| Crystal | Symmetry | Case | Theory | Remark | Result |
|---|---|---|---|---|---|
| beta-AuSe | - | electrons | r2SCAN+SOC | The undoped crystal's own electrons and holes change the coefficient by 10 μV/K or more up to 10²⁰ per cm³ at 300 K, up to 10²⁰ at 600 K and up to 10²⁰ at 900 K, and the second set's often at heavier doping and lower temperature too. Those values hang on the overlap, and on giving electrons and holes the same relaxation time. r2SCAN can close a real gap. HSE06 gives these bands a gap of 0.15 eV | Seebeck coefficient (1e+18 cm⁻³ doping, 600 K) -33 uV/K; Seebeck coefficient (1e+19 cm⁻³ doping, 600 K) -38 uV/K; Seebeck coefficient (1e+20 cm⁻³ doping, 600 K) -77 uV/K; Seebeck coefficient (1e+21 cm⁻³ doping, 600 K) -40 uV/K |
| Ge8Se7S | #2 | holes | r2SCAN+SOC | The undoped crystal's own electrons and holes change the coefficient by 10 μV/K or more up to 10¹⁸ per cm³ at 900 K, and the second set's often at heavier doping and lower temperature too. Those values hang on the gap, and on giving electrons and holes the same relaxation time. r2SCAN usually makes a gap too narrow. HSE06 gives these bands a gap of 1.39 eV | Seebeck coefficient (1e+18 cm⁻³ doping, 600 K) 636 uV/K; Seebeck coefficient (1e+19 cm⁻³ doping, 600 K) 438 uV/K; Seebeck coefficient (1e+20 cm⁻³ doping, 600 K) 247 uV/K; Seebeck coefficient (1e+21 cm⁻³ doping, 600 K) 86 uV/K |
| Zn4SeS3 | #160 | holes | r2SCAN+SOC | - | Seebeck coefficient (1e+18 cm⁻³ doping, 600 K) 542 uV/K; Seebeck coefficient (1e+19 cm⁻³ doping, 600 K) 346 uV/K; Seebeck coefficient (1e+20 cm⁻³ doping, 600 K) 166 uV/K; Seebeck coefficient (1e+21 cm⁻³ doping, 600 K) 62 uV/K |
| BaZrN2 (barium zirconium nitride) | #129 | electrons | HSE06+SOC | - | Seebeck coefficient (1e+18 cm⁻³ doping, 600 K) -518 uV/K; Seebeck coefficient (1e+19 cm⁻³ doping, 600 K) -320 uV/K; Seebeck coefficient (1e+20 cm⁻³ doping, 600 K) -126 uV/K |
| Ba2GeP2 | #14 | electrons | r2SCAN+SOC | The undoped crystal's own electrons and holes change the coefficient by 10 μV/K or more up to 10¹⁸ per cm³ at 600 K and up to 10¹⁹ at 900 K, and the second set's often at heavier doping and lower temperature too. Those values hang on the gap, and on giving electrons and holes the same relaxation time. r2SCAN usually makes a gap too narrow. HSE06 gives these bands a gap of 0.94 eV | Seebeck coefficient (1e+18 cm⁻³ doping, 600 K) -591 uV/K; Seebeck coefficient (1e+19 cm⁻³ doping, 600 K) -414 uV/K; Seebeck coefficient (1e+20 cm⁻³ doping, 600 K) -223 uV/K; Seebeck coefficient (1e+21 cm⁻³ doping, 600 K) -62 uV/K |
| Na2O2 (sodium oxide) | #189 | holes | r2SCAN+SOC | - | Seebeck coefficient (1e+18 cm⁻³ doping, 600 K) 803 uV/K; Seebeck coefficient (1e+19 cm⁻³ doping, 600 K) 605 uV/K; Seebeck coefficient (1e+20 cm⁻³ doping, 600 K) 407 uV/K; Seebeck coefficient (1e+21 cm⁻³ doping, 600 K) 216 uV/K |
| Sr2ZnHfS5 (strontium zinc hafnium sulfide) | #36 | electrons | HSE06+SOC | - | Seebeck coefficient (1e+18 cm⁻³ doping, 600 K) -562 uV/K; Seebeck coefficient (1e+19 cm⁻³ doping, 600 K) -364 uV/K; Seebeck coefficient (1e+20 cm⁻³ doping, 600 K) -175 uV/K; Seebeck coefficient (1e+21 cm⁻³ doping, 600 K) -35 uV/K |
| tilasite (CaMg(AsO4)F) | - | holes | r2SCAN+SOC | The holes are so heavy that they may hop rather than move in bands, which the calculation assumes | Seebeck coefficient (1e+18 cm⁻³ doping, 600 K) 854 uV/K; Seebeck coefficient (1e+19 cm⁻³ doping, 600 K) 656 uV/K; Seebeck coefficient (1e+20 cm⁻³ doping, 600 K) 458 uV/K; Seebeck coefficient (1e+21 cm⁻³ doping, 600 K) 265 uV/K |